First-principles data

| Crystal | Space group | System | Method | Remark | Result |
|---|---|---|---|---|---|
| Hg2Nb2O7 | Fd-3m | (110) surface | G₀W₀@r2SCAN, with the vacuum from r2SCAN | - | electron affinity by G0W0 at the most stable face 4.25 eV; ionisation energy by G0W0 at the most stable face 6.10 eV |
| Pt$_{2}$Ge$_{5}$ | C2/c | F at an interstitial site | DFT (r2SCAN) | with the framework broken | binding energy of one added F atom 1.88 eV |
| ordered Bi$_{2}$Se$_{0.5}$S$_{2.5}$ | C2/m | - | hybrid DFT (HSE06) | - | theoretical least direct gap 1.03 eV; theoretical band gap with spin-orbit coupling 0.43 eV |
| Li4F3 | P4/mmm | - | DFT (r2SCAN) | - | density 2.04 g/cm³; energy above competing phases 122 meV/atom; cohesive energy 3.87 eV/atom; states at Fermi level 0.08 per eV per atom |
| TiFe$_{3}$Na$_{3}$O$_{8}$ | P2/m | start: r²SCAN | spin-polarised G₀W₀@r2SCAN (with r2SCAN+U's spin-orbit coupling added) | - | band gap by G0W0 from r2SCAN with spin-orbit coupling 2.84 eV; splitting of the conduction edge between the spins by G0W0 from r2SCAN with spin-orbit coupling 0.00 eV; margin from the conduction edge up to the lowest empty d level by G0W0 from r2SCAN with spin-orbit coupling 0.00 eV |
| HfZr2N4 | Cmc21 | - | DFT (r2SCAN) | - | theoretical band gap 0.24 eV |
| Ga$_{5}$Ni | I4/mcm | - | DFT (r2SCAN) | - | formation energy -0.15 eV per atom |
| alpha-V2O5 | Pmmn | - | r2SCAN+U | - | swelling on filling with Li 12.0 %; mean voltage on filling with Li 3.34 V; energy above rivals once filled with Li 43 meV per atom; Li atoms taken up per formula unit 1; mean binding energy of Li in the voids 3.34 eV |